Calculated properties

Within harmonic transition-state theory on r²SCAN+rVV10//rev-vdW-DF2, the reaction RuCp2* → Ru(cyclo[CCHCHCHCH])(Cp)* + H* on Ru(0001) (remark: the same calculation in rev-vdW-DF2 missed its lab check on barriers; an adsorbate's ring lies on the surface, and has nearly left its metal) is found to have a log10 of the backward rate constant in s⁻¹ (300 °C, per site at unit coverages) of -11.7.